Computed values

SbSc2(101) surface (P4/nmm), film thickness 14.7 Å; r2SCAN+SOC; density of states within about 0.2 eV of the Fermi energy 1.149 states/eV per atom
Au2U(10-10) surface (P6/mmm), film thickness 4.1 Å; PBEsol+SOC (remark: not the ground state; doubtful: differences from other cells or methods may come from unequal k-meshes, smearings or other settings); maximum site-projected spin moment 2.881 Bohr magnetons; maximum magnitude of the site-projected orbital moment 1.839 Bohr magnetons
At2Cd (R-3m), two-dimensional crystal, 1 layer thick; TASK; calculated E_gap 3.04 eV
Si3Sr2 (Cmcm); GAM; density of states within about 0.4 eV of the Fermi energy 0.489 states/eV per atom
TiTaW2 (F-43m), (110) surface, 4.5 Å film; HSE (remark: doubtful: it includes the strain energy of another functional's geometry); specific surface energy 2.80 J m⁻²
AlAs2Ga5P4 (Cm); HSE; mean atomic volume 21.2 Å^3/atom
SSeZr (Pnma); GGA-PBEsol; mean atomic volume 18.5 Å^3/atom
ScPt2Si (Cmcm); rVV10; density of states within about 0.4 eV of the Fermi energy 0.310 states/eV per atom
Mn4NbP2(001) surface (P42/mnm), film thickness 3.6 Å; HISS (remark: doubtful: it includes the strain energy of another functional's geometry); specific surface energy 2.83 J m⁻²
zircon-type LuO4V (I41/amd), Lu-site Nb, 1 in every 6 substituted; HSE; ΔE_sub 5.17 eV
Nb4VGa3 (I4/mcm), (101) surface, 11.1 Å film; HSE; WF 3.95 eV
Ca2Ga2LaZn2 (R-3m); GGA-PBEsol; ΔH_f -0.42 eV/atom
Au4In5Sn3 (R3m), In-site Cd (site 1 of 5), dopant: Cd, 20%; rSCAN; density of states within about 0.4 eV of the Fermi energy 0.321 states/eV per atom
CsSe2Sm (R-3m); GGA-PBEsol; net magnetic moment μ 1.25 μB per atom
Ag2Ba4Ga (R-3m), Ag-site Pt, 1 in every 8 substituted; GGA-PBEsol; ΔE_sub -1.03 eV
Cu4GdIn (F-43m), Gd-site Hf, 1 in every 4 substituted; HSE (remark: doubtful); net spin magnetic moment per cell 21.25 Bohr magnetons; maximum site-projected spin moment 6.919 Bohr magnetons
Co10Ni3Pt3 (Imm2); r²SCAN; mass density 11.94 g/cm^3; mean NN distance 2.461 angstrom; a-axis length 7.155 angstrom; lattice parameter b 7.273 angstrom; lattice parameter c 7.220 angstrom; average distance between Pt and its 12 nearest neighbours 2.587 angstrom
C6Hf5Zr (P-3m1); HSE; density of states within about 0.4 eV of the Fermi energy 0.101 states/eV per atom
Ba2O18Ru7 (P-1), O-site Al (site 3 of 9), 1 in every 18 substituted; r²SCAN; ΔE_sub -0.16 eV
CaCu3S4Y (P-43m); B3LYP; calculated E_gap 3.03 eV
Pd6BBi2 (Fm-3m), (111) surface, 19.3 Å film; r²SCAN; WF 4.52 eV
AsKO6Se (P312); GGA-PBEsol; lowest optical phonon frequency at Γ (imaginary shown as negative) 105.7 cm⁻¹; average high-frequency dielectric constant 3.274; long-wavelength index of refraction (isotropic average) 1.809; optical birefringence (extraordinary minus ordinary) -0.345
AuCrTe2 (R-3m), (11-20) surface, 5.9 Å film; GGA-PBEsol; density of states within about 0.2 eV of the Fermi energy 0.322 states/eV per atom; spin polarization around the Fermi energy 89.26 %; maximum site-projected spin moment 3.297 Bohr magnetons
AlCu3Sc2Se8Si (P-4); HSE03 (remark: doubtful: it includes the strain energy of another functional's geometry); energy relative to the composition-weighted average of Cu3Sc3SiSe8 and Cu3Al3SiSe8 in their P-4 forms 1.896 meV atom⁻¹
B2CRh2Y(100) surface (I4/mmm), film thickness 3.7 Å; r²SCAN; WF 4.13 eV
beta-Cl3NY2 (C2/m), Cl-site I (site 2 of 3), 1 in every 18 substituted; GGA-PBEsol; ΔE_sub 1.28 eV
Ag4Al3GaSe8 (P1); PET-OMAD-S (machine-learned potential); modulus of rigidity (Hill average) 16.61 GPa; E_Hill 45.44 GPa; highest Gamma-point phonon wavenumber of the calculated cell 362.3 cm⁻¹; energy relative to the composition-weighted average of AgAlSe2 and AgGaSe2 in their Pna21 forms 0.650 meV atom⁻¹; Poisson's ratio (Voigt–Reuss–Hill average) 0.368; longitudinal acoustic velocity (polycrystalline average) 3.905 km/s
Al6CoRu5 (P4/mmm), neutral interstitial N atom, 24-atom supercell; GGA-PBEsol; density of states within about 0.4 eV of the Fermi energy 0.592 states/eV per atom
Pb3S2Se2Sn (C2/m); GGA-PBEsol; mean atomic volume 26.5 Å^3/atom
C2GeHf4Si(11-20) surface (P-6m2), film thickness 4.9 Å; r²SCAN; specific surface energy 2.33 J m⁻²
CaHf4S8 (R-3m), Hf-site Mo (site 1 of 2), 1 in every 8 substituted; PBEsol+DMFT; largest paramagnetic-state d-shell local moment at long times 1.435 Bohr magnetons; highest instantaneous on-site magnetic moment of the d electrons 2.173 Bohr magnetons
LaAu3Ge (Cm), (010) surface, 13.0 Å film; GGA-PBEsol; mean NN distance 2.647 angstrom; geometric slab thickness excluding atomic radii 11.96 angstrom; minimum interatomic distance 2.486 angstrom